DFT results

amorphous InGaZnO$_4$ quenched at 3 K/ps, O atom (neighbours In at 2.10 Å (which has 5 O), In at 2.14 Å (6 O), In at 2.15 Å (6 O); 2.76 Å from the defect) at an O vacancy holding one H (charge +1; as H on metal; the missing O was bonded to 2 In and 1 Ga; nearest metals Ga at 1.9 Å, In at 2.0 Å, In at 2.4 Å, Ga at 3.3 Å and Zn at 3.4 Å)
functional: HSE06 ΔSCF on r²SCAN geometries
remark: not checked against measurements; a learned potential made the glass; without the cell's charged background, about 0.2 eV higher per unit of positive charge
ΔBE(O 1s) relative to the O mean in the defect-free film: -0.44 eV